Simulation summary

Crystal, Space group, Functional, Result
Ag4(SO4)Te (210), P213, r²SCAN, surface energy per unit area 0.4 J m-2
FePt2Be (102), P4/mmm, r²SCAN, WF 5.1 eV
CaMo2O4, Fd-3m, "r2SCAN+DMFT at 600 K, paramagnetic", maximum DMFT instantaneous local moment √⟨m_z²⟩ 2.87 Bohr magnetons; largest long-lived local moment along one axis in paramagnetic DMFT 2.70 Bohr magnetons; PM-phase electronic gap within DMFT 1.3 eV
MgHgCd2Se4, I-42m, r2SCAN+rVV10, cell volume per atom 28 Å³ per atom